Simulation summary

- monoclinic La3 S3 Se2 Te1 Tl3 in Cm, no. 8, +5.4% shear strain between [100] and [010]: r²SCAN (remark: without LO-TO splitting) maximum zone-center phonon frequency (no LO-TO splitting) 225 cm-1